Calculated properties

a-InGaZnO₄ (cooling rate 3 K/ps), In atom (bonded to 5 O; to 6 O without the defect; 2.27 Å from the defect) at an O vacancy (charge +2; the missing O was bonded to 3 In; nearest metals In at 2.3 Å, In at 2.6 Å, In at 2.7 Å, Ga at 2.8 Å and Ga at 3.1 Å) by HSE06 on r²SCAN geometries (remark: such values missed their lab check, which had only other elements; a learned potential made the glass; the sign means little, as η is near 1) → C_Q(¹¹⁵In) -243 MHz